compound, case, functional, remark, "equilibrium defect charge at EF − EV = 0, referenced to the 4H-SiC valence band [e]", stable charge state at the CBM of 4H-SiC [e]
Si_C defect near the polar-face SiO2/4H-SiC interface, "4H-SiC(0001)/SiO2, Si face, interface 1, 3.8 Å inside the SiC, site coordination 4 Si", TASK, one site in one model; shallow levels aren't counted, 1, 0.00